Ni6Co2FeMn (Pm, No. 6) | r2SCAN | E_form 0.01 eV atom⁻¹
CuPdCa2N2 (Pmmm, No. 47) | PET-OMat-S (machine-learned potential) | E_form -0.58 eV atom⁻¹
WTi5C4Si2 (P3m1) | PBEsol | E_form -0.81 eV atom⁻¹
ZrSi4C2Ge3 (Imm2, No. 44) | PBEsol | E_form 0.09 eV atom⁻¹
GaAgPt2 (P4/mmm, No. 123) | HSE06 | E_form -0.53 eV atom⁻¹
CuAl2Ta (P4/mmm, No. 123) | RPA@r²SCAN | E_form -0.26 eV atom⁻¹
LuNaAs2O7 (C2, No. 5) | r2SCAN | E_form -2.15 eV atom⁻¹
Cd6S3Se2Te (P-4m2, No. 115) | r2SCAN | E_form -0.74 eV atom⁻¹